Calculated properties

At the PET-OMAD-S (machine-learned potential) level, cristobalite-like GeSe₂ (space group I4̄2d) (remark: doubtful: it includes the strain energy of another functional's geometry) shows an energy relative to the Fdd2 structure of 1.970 meV/atom.